| formula | space group | case | functional | result | measured |
|---|---|---|---|---|---|
| rhombohedral Li2Co3TaO8 (lithium cobalt tantalum oxide) | R-3m, rhombohedral | - | GGA-PBEsol | hole effective mass (harmonic mean over directions) 2.684 mₑ | - |
| KCrS2 | R-3m | - | LDA | maximum atom-resolved spin moment 2.925 μB | ordered moment = 3.04 μB (for Cr, powder neutron diffraction) |
| TaW3Si8 | C2/m | +1% uniaxial strain along [100] | LDA | DOS near E_F (about ±0.4 eV) 0.214 states/eV per atom | - |
| trigonal CdZnO2 (cadmium zinc oxide) | P3m1, trigonal | - | GGA-PBEsol | mass density 6.306 g/cm^3; average nearest-neighbor distance 2.027 angstrom; a-axis lattice constant 3.372 angstrom; unit cell dimension c 16.83 angstrom; mean Cd-site bond distance (CN = 4) 2.160 angstrom | - |